Simulation summary

Formula & System & Method & Remark & Result \\
\hline
amorphous SiO$_{2}$ with a surface Si-CH$_{3}$ density of 4.1 nm⁻² & etch step (*O)2Si(CH3)2 + HF(g) → (*O)SiF(CH3)2 + *OH (HF breaking the Si-O back bond), site: Si, initial bonds: O 1.64 Å, O 1.65 Å, C 1.84 Å, C 1.85 Å, bond broken: 1.65 Å, cell area: 1.45 nm² & RPBE//r2SCAN+rVV10 & r2SCAN+rVV10 missed its lab check on barriers; may include the release of crowding strain; one patch of a glass that a learned potential made; one site of one small amorphous model & intrinsic activation barrier (referenced to the adsorbed reactants) 1.49 eV; E$_{TS}$ (relative to separated reactants) 1.31 eV; activation energy of the reverse reaction 1.54 eV \\
Si(100)-(2×1):H with one H per dimer atom & etch step (*Si)2(*SiH)SiH + HCl(g) → (*Si)2SiHCl + *SiH2 (HCl breaking the Si-Si dimer bond; doped with P; P in place of a subsurface Si, two bonds from the site), computational cell spanning 1.18 nm² in the surface plane & RPBE//r2SCAN+rVV10 & r2SCAN+rVV10 missed its lab check on barriers; a state is metallic, and so sensitive to the k-mesh; for very heavy doping, and the dopant's effect is uncertain by about 0.1 eV & intrinsic activation barrier (referenced to the adsorbed reactants) 1.32 eV; E$_{TS}$ (relative to separated reactants) 1.41 eV; activation energy of the reverse reaction 1.65 eV; overall reaction barrier, taken as the greatest climb from any state to one after it 1.41 eV \\